clean W(110) surface, reaction [C6H5N]H* + Ta(NMe2)5 → [C6H5N]Ta(NMe2)4* + HNMe2 (Ta(NMe2)5 = pentakis(dimethylamido)tantalum) at a full inhibitor layer of aniline (bound by aniline → C6H6N* + ½ H2; 2.0 per nm²), surface cell area 1.48 nm², p = 10 Pa
functional: transition-state theory on r2SCAN+rVV10
remark: not checked against measurements; an unconfirmed saddle; with estimated vibrations
log10 of the net rate per site in s⁻¹, ignoring competing reactions (150 °C): -1.4
log10 of the net rate per site in s⁻¹, ignoring competing reactions (250 °C): -2.4
log10 of the net rate per site in s⁻¹, ignoring competing reactions (350 °C): -3.0

amorphous Si3N4 with 4.3 NH2 and 4.3 NH per nm², reaction [C2H3O2]* + Ru(tmm)(CO)3 → [C2H3O2]Ru(tmm)(CO)2* + CO (Ru(tmm)(CO)3 = tricarbonyl(trimethylenemethane)ruthenium) at a full inhibitor layer of acetic acid (bound by AcOH + NH2* → C2H3O2* + NH3; 4.3 per nm²), less one molecule per cell,, 1.16 nm² cell, gas at 10 Pa
functional: transition-state theory on HSE06-D3(BJ)//r2SCAN+rVV10
remark: not checked against measurements; an unconfirmed saddle; its edge-sharing tetrahedra may be unusually reactive; one patch of a glass that a learned potential made; the slab has a lower form; with estimated vibrations
log10 of the net rate per site in s⁻¹, ignoring competing reactions (150 °C): -14.0
log10 of the net rate per site in s⁻¹, ignoring competing reactions (250 °C): -11.3
log10 of the net rate per site in s⁻¹, ignoring competing reactions (350 °C): -9.5

amorphous SiO$_2$ film surface with an areal OH density of 4.1/nm², reaction O-[C5H13O2Si]* + Mo(NtBu)2(NMe2)2 → O-Mo(NtBu)2(NMe2)* + [C5H13O2Si]NMe2 (Mo(NtBu)2(NMe2)2 = bis(tert-butylimido)bis(dimethylamido)molybdenum) at a full inhibitor layer of trimethoxy(propyl)silane (bound by Si(nPr)(OMe)3 + H* → SiC5H13O2* + CH4O; 2.8 per nm²), surface cell area 1.45 nm², p = 10 Pa
functional: transition-state theory on ωB97M-V//r2SCAN+rVV10
remark: not checked against measurements; from a constrained structure, not a true saddle; one patch of a glass that a learned potential made; the final products' energy is unknown; the slab has a lower form; with estimated vibrations
log10 of the net rate per site in s⁻¹, ignoring competing reactions (150 °C): -51.6
log10 of the net rate per site in s⁻¹, ignoring competing reactions (250 °C): -43.3
log10 of the net rate per site in s⁻¹, ignoring competing reactions (350 °C): -37.6

clean Ru(0001) surface, reaction [C5H6O2]H* + AlMe2(OiPr) → [C5H6O2]AlMe(OiPr)* + CH4 (AlMe2(OiPr) = isopropoxodimethylaluminium) at a full inhibitor layer of acetylacetone (enol) (bound by Hacac → C5H7O2* + ½ H2; 2.5 per nm²), surface cell area 1.57 nm², p = 10 Pa
functional: transition-state theory on rev-vdW-DF2//r2SCAN+rVV10
remark: not checked against measurements; with estimated vibrations
log10 of the net rate per site in s⁻¹, ignoring competing reactions (150 °C): -4.0
log10 of the net rate per site in s⁻¹, ignoring competing reactions (250 °C): -3.6
log10 of the net rate per site in s⁻¹, ignoring competing reactions (350 °C): -3.4

amorphous HfO$_2$ film surface with an areal OH density of 6.7/nm², reaction [I]* + HfCp(NMe2)3 → NMe2* + [I]Hf(C5H5)(NMe2)2 (HfCp(NMe2)3 = (cyclopentadienyl)tris(dimethylamido)hafnium) at a full inhibitor layer of iodoethane (bound by EtI → C2H5* + I*; 1.7 per nm²), less one molecule per cell,, surface cell area 1.19 nm², p = 10 Pa
functional: transition-state theory on optB88-vdW//r2SCAN+rVV10
remark: not checked against measurements; in the adsorbed product the ligand only bridges to the surface; one patch of a glass that a learned potential made; other bonds change too; with estimated vibrations
log10 of the net rate per site in s⁻¹, ignoring competing reactions (150 °C): -8.3
log10 of the net rate per site in s⁻¹, ignoring competing reactions (250 °C): -5.6
log10 of the net rate per site in s⁻¹, ignoring competing reactions (350 °C): -5.3

Si(100)-(2×1), with one H on each dimer atom, reaction Si-H* + Hf(MeCp)2Me(OMe) → Si-Hf(MeCp)2(OMe)* + CH4 (Hf(MeCp)2Me(OMe) = methoxo(methyl)bis(methylcyclopentadienyl)hafnium), 1.18 nm² cell, gas at 10 Pa
functional: transition-state theory on ωB97M-V//r2SCAN+rVV10
remark: r2SCAN+rVV10 missed its lab check on sticking probabilities; with estimated vibrations
log10 of the net rate per site in s⁻¹, ignoring competing reactions (150 °C): -12.1
log10 of the net rate per site in s⁻¹, ignoring competing reactions (250 °C): -10.1
log10 of the net rate per site in s⁻¹, ignoring competing reactions (350 °C): -8.8
log10 of the net rate per site in s⁻¹, ignoring competing reactions (450 °C): -7.7

amorphous Al2O3 with 7.2 OH per nm², reaction WF6 → WF5* + F* at a full inhibitor layer of acetic acid (bound by AcOH + OH* → C2H3O2* + H2O; 5.4 per nm²), 1.11 nm² cell, gas at 10 Pa
functional: transition-state theory on optB88-vdW//r2SCAN+rVV10
remark: not checked against measurements; from a constrained structure, not a true saddle; one patch of a glass that a learned potential made; other bonds change too; the product can fall back, so it assumes a further step that takes 1 s; the reference layer relaxed to a lower form; the slab has a lower form; with estimated vibrations
log10 of the net rate per site in s⁻¹, ignoring competing reactions (250 °C): -15.8
log10 of the net rate per site in s⁻¹, ignoring competing reactions (400 °C): -15.2
log10 of the net rate per site in s⁻¹, ignoring competing reactions (550 °C): -14.8

clean TiN(100), reaction [C4H3S]* + Ru(tmm)(CO)3 → [C4H3S]Ru(tmm)(CO)2* + CO (Ru(tmm)(CO)3 = tricarbonyl(trimethylenemethane)ruthenium) at a full inhibitor layer of thiophene (bound by thiophene → C4H3S* + ½ H2; 3.9 per nm²), less one molecule per cell,, surface cell area 1.78 nm², p = 10 Pa
functional: transition-state theory on r2SCAN+rVV10
remark: not checked against measurements; an unconfirmed saddle; other bonds change too; with estimated vibrations
log10 of the net rate per site in s⁻¹, ignoring competing reactions (150 °C): -12.8
log10 of the net rate per site in s⁻¹, ignoring competing reactions (250 °C): -9.4
log10 of the net rate per site in s⁻¹, ignoring competing reactions (350 °C): -7.9

bare Mo(110), reaction MoO2Cl2 → MoO2Cl* + Cl* at a full inhibitor layer of thiophene (bound by thiophene → C4H4S*; 2.6 per nm²), less one molecule per cell,, 1.54 nm² cell, gas at 10 Pa
functional: transition-state theory on r2SCAN+rVV10
remark: not checked against measurements; the product can fall back, so it assumes a further step that takes 1 s; with estimated vibrations
log10 of the net rate per site in s⁻¹, ignoring competing reactions (250 °C): -5.0
log10 of the net rate per site in s⁻¹, ignoring competing reactions (400 °C): -3.9
log10 of the net rate per site in s⁻¹, ignoring competing reactions (550 °C): -3.2

bare Cu(111), reaction benzotriazole → C6H4N3* + H* (by C-H scission), 0.88 nm² cell, gas at 10 Pa
functional: transition-state theory on rev-vdW-DF2//r2SCAN+rVV10
remark: this method missed its lab check on sticking probabilities; assumes that the H is carried off; with estimated vibrations
log10 of the net rate per site in s⁻¹, ignoring competing reactions (150 °C): -3.4
log10 of the net rate per site in s⁻¹, ignoring competing reactions (250 °C): -2.8
log10 of the net rate per site in s⁻¹, ignoring competing reactions (350 °C): -2.4
log10 of the net rate per site in s⁻¹, ignoring competing reactions (450 °C): -2.0

Cu$_2$O(100) with 5.6 bridging OH/nm² (model of native copper oxide), reaction O-[C3H9Si]* + HfCl4 → O-HfCl3* + [C3H9Si]Cl at a full inhibitor layer of (dimethylamino)trimethylsilane (bound by SiMe3(NMe2) + H* → SiC3H9* + C2H7N; 2.8 per nm²), less one molecule per cell,, surface cell area 1.43 nm², p = 10 Pa
functional: transition-state theory on r2SCAN+rVV10
remark: not checked against measurements; with estimated vibrations
log10 of the net rate per site in s⁻¹, ignoring competing reactions (150 °C): -11.5
log10 of the net rate per site in s⁻¹, ignoring competing reactions (250 °C): -6.8
log10 of the net rate per site in s⁻¹, ignoring competing reactions (350 °C): -3.9

amorphous MoO$_3$ with an OH density of 4.1 nm⁻², as a model of native Mo oxide, reaction MoCp2H2 → MoH(C5H5)2* + H* (MoCp2H2 = bis(cyclopentadienyl)dihydridomolybdenum), surface cell area 1.46 nm², p = 10 Pa
functional: transition-state theory on rev-vdW-DF2//r2SCAN+rVV10
remark: this method missed its lab check on sticking probabilities; one patch of a glass that a learned potential made; the path was followed in a higher electronic state; the product can fall back, so it assumes a further step that takes 1 s; with estimated vibrations
log10 of the net rate per site in s⁻¹, ignoring competing reactions (150 °C): -8.4
log10 of the net rate per site in s⁻¹, ignoring competing reactions (250 °C): -7.2
log10 of the net rate per site in s⁻¹, ignoring competing reactions (350 °C): -8.1
log10 of the net rate per site in s⁻¹, ignoring competing reactions (450 °C): -8.9

bare Co(0001), reaction CoCp2 → C10H9Co* + H* (by C-H scission; CoCp2 = bis(cyclopentadienyl)cobalt) at a full inhibitor layer of (dimethylamino)trimethylsilane (bound by SiMe3(NMe2) → SiC5H14N* + ½ H2; 2.0 per nm²), less one molecule per cell,, 1.47 nm² cell, gas at 10 Pa
functional: transition-state theory on optB88-vdW//r2SCAN+rVV10
remark: not checked against measurements; assumes that the H is carried off; its electronic state is in doubt; with estimated vibrations
log10 of the net rate per site in s⁻¹, ignoring competing reactions (150 °C): 4.3
log10 of the net rate per site in s⁻¹, ignoring competing reactions (250 °C): 4.2
log10 of the net rate per site in s⁻¹, ignoring competing reactions (350 °C): 4.2

clean Pt(111) surface, reaction Mo(MeCp)(CO)2(NO) → Mo(MeCp)(CO)(NO)* + CO* (Mo(MeCp)(CO)2(NO) = dicarbonyl(methylcyclopentadienyl)(nitrosyl)molybdenum), surface cell area 1.07 nm², p = 10 Pa
functional: transition-state theory on optB88-vdW//r2SCAN+rVV10
remark: r2SCAN+rVV10 missed its lab check on sticking probabilities; a lower path may exist; its electronic state is in doubt; with estimated vibrations
log10 of the net rate per site in s⁻¹, ignoring competing reactions (150 °C): 4.2
log10 of the net rate per site in s⁻¹, ignoring competing reactions (250 °C): 4.2
log10 of the net rate per site in s⁻¹, ignoring competing reactions (350 °C): 4.1
log10 of the net rate per site in s⁻¹, ignoring competing reactions (450 °C): 4.1

amorphous TiO$_2$ slab with a surface OH density of 4.1 nm⁻² after a single ligand exchange between Ru(EtCp)2 and O-H* giving O-Ru(EtCp)* and HEtCp, reaction Ru(EtCp)* + H2 → RuH(EtCp)* + H* (with that H on an atom that held the fragment), surface cell area 1.46 nm², p = 10 Pa
functional: transition-state theory on HSE06-D3(BJ)//r2SCAN+rVV10
remark: not checked against measurements; includes a rearrangement of the surface; one patch of a glass that a learned potential made; the adsorbed molecule has a nearly broken bond; the product can fall back, so it assumes a further step that takes 1 s
log10 of the net rate per site in s⁻¹, ignoring competing reactions (150 °C): -2.4
log10 of the net rate per site in s⁻¹, ignoring competing reactions (250 °C): -4.0
log10 of the net rate per site in s⁻¹, ignoring competing reactions (350 °C): -5.0
log10 of the net rate per site in s⁻¹, ignoring competing reactions (450 °C): -5.8

amorphous WO$_3$ with 4.1 × 10¹⁴ OH/cm² (model of W native oxide), reaction O-H* + Ru(tmm)(CO)3 → O-Ru(CO)3(tmm·H)* (Ru(tmm)(CO)3 = tricarbonyl(trimethylenemethane)ruthenium) at a full inhibitor layer of trimethoxy(propyl)silane (bound by Si(nPr)(OMe)3 + H* → SiC5H13O2* + CH4O; 2.0 per nm²), less one molecule per cell,, surface cell area 1.46 nm², p = 10 Pa
functional: transition-state theory on HSE06-D3(BJ)//r2SCAN+rVV10
remark: not checked against measurements; an unconfirmed saddle; one patch of a glass that a learned potential made; the product can fall back, so it assumes a further step that takes 1 s; with estimated vibrations
log10 of the net rate per site in s⁻¹, ignoring competing reactions (150 °C): -5.8
log10 of the net rate per site in s⁻¹, ignoring competing reactions (250 °C): -7.4
log10 of the net rate per site in s⁻¹, ignoring competing reactions (350 °C): -8.4

amorphous Ta$_2$O$_5$ film surface with an areal OH density of 4.7/nm², reaction O-H* + Hf(NMe2)4 → O-Hf(NMe2)3* + HNMe2 (Hf(NMe2)4 = tetrakis(dimethylamido)hafnium) at a full inhibitor layer of bis(dimethylamino)dimethylsilane (bound by SiMe2(NMe2)2 + H* → SiC4H12N* + C2H7N; 3.1 per nm²), less one molecule per cell,, surface cell area 1.27 nm², p = 10 Pa
functional: transition-state theory on optB88-vdW//r2SCAN+rVV10
remark: not checked against measurements; from a constrained structure, not a true saddle; one patch of a glass that a learned potential made; the slab has a lower form; with estimated vibrations
log10 of the net rate per site in s⁻¹, ignoring competing reactions (150 °C): 0.9
log10 of the net rate per site in s⁻¹, ignoring competing reactions (250 °C): -0.5
log10 of the net rate per site in s⁻¹, ignoring competing reactions (350 °C): -1.5

bare C54-TiSi2(001), reaction C4H7O* → C3H7* + CO* at a full inhibitor layer of butanal (bound by butanal → C4H7O* + H*; 3.8 per nm²), 1.57 nm² cell
functional: transition-state theory on r2SCAN+rVV10
remark: this method missed its lab check on layers' densities and losses; the product can fall back, so it assumes a further step that takes 1 s; the products may lie far above their lowest places; the slab has a lower form
log10 of the net rate per site in s⁻¹, ignoring competing reactions (150 °C): -16.0
log10 of the net rate per site in s⁻¹, ignoring competing reactions (250 °C): -12.9
log10 of the net rate per site in s⁻¹, ignoring competing reactions (350 °C): -10.9
log10 of the net rate per site in s⁻¹, ignoring competing reactions (450 °C): -9.4

hydroxylated m-ZrO$_2$(-111), bridging OH coverage 4.5 nm⁻², reaction C3H9Si* + H2 → C3H10Si + H* at a full inhibitor layer of (dimethylamino)trimethylsilane (bound by SiMe3(NMe2) + H* → SiC3H9* + C2H7N; 3.0 per nm²), surface cell area 1.33 nm², p = 10 Pa
functional: transition-state theory on HSE06-D3(BJ)//r2SCAN+rVV10
remark: r2SCAN+rVV10 missed its lab check on layers' densities and losses; with estimated vibrations
log10 of the net rate per site in s⁻¹, ignoring competing reactions (150 °C): -21.5
log10 of the net rate per site in s⁻¹, ignoring competing reactions (250 °C): -16.8
log10 of the net rate per site in s⁻¹, ignoring competing reactions (350 °C): -13.7
log10 of the net rate per site in s⁻¹, ignoring competing reactions (450 °C): -11.4